Simulation summary

[PBEsol] Ac3 O4 (#164), (01-12) slab: work function = 2.18 eV
[r2SCAN] CaBe2Ge2-type TbIr2Si2, (103) slab: work function = 4.31 eV
[r2SCAN] Al1 Ga2 Sc1 (#164), (0001) slab: work function = 4.31 eV
[r2SCAN] Si20 Sr4 Zn3 (#223), (110) slab: work function = 3.84 eV
[r2SCAN+rVV10] B1 Se2 Ta2 (#166), (0001) slab: work function = 5.34 eV
[r2SCAN] Ge1 Nb1 Ru2 (#139), (102) slab: work function = 4.01 eV
[r2SCAN] Ca1 Na2 Pd2 (#139), (001) slab: work function = 2.39 eV
[r2SCAN] Ta4MnAl7 (R-3m), (11-23) surface: work function = 4.33 eV
[r2SCAN] Pt4 Re1 (#87), (110) slab: work function = 5.17 eV
[r2SCAN] Hf2ZrAlN (Cmcm), (130) surface: work function = 3.86 eV
[r2SCAN] Au2 Cs1 Lu1 Sb2 (#194), (0001) slab: work function = 0.86 eV
[r2SCAN] CoGaAl (Pnma), (111) surface, no spin: work function = 4.38 eV
[r2SCAN] Cr3Si-type V3Ni, (110) slab: work function = 4.10 eV
[r2SCAN] Ge4 Ta1 Tc24 (#217), (310) slab: work function = 4.46 eV
[r2SCAN] B2 Ge1 Hf2 (#194), (10-10) slab: work function = 3.89 eV
[r2SCAN] VMo2Si6 (Immm), (201) surface: work function = 4.85 eV
[r2SCAN+rVV10] Bi3 Li1 O8 (#71), (110) slab: work function = 5.50 eV
[r2SCAN] Ga4 Hf1 V2 (#139), (101) slab: work function = 4.61 eV
[r2SCAN] Os4GeSi3 (R-3m), (0001) surface: work function = 4.66 eV
[r2SCAN] Co1 Pt2 Zn1 (#123), (111) slab: work function = 4.94 eV
[r2SCAN] Ca1 Pd1 Si2 Zn1 (#119), (112) slab: work function = 4.28 eV
[r2SCAN+rVV10] B2 LaAs, (211) slab: work function = 3.62 eV
[r2SCAN] Fe1 Ge1 Mo1 (#216), (100) slab, spin-unpolarized: work function = 3.98 eV
[r2SCAN] TiWBC (Cmcm), (010) surface: work function = 4.33 eV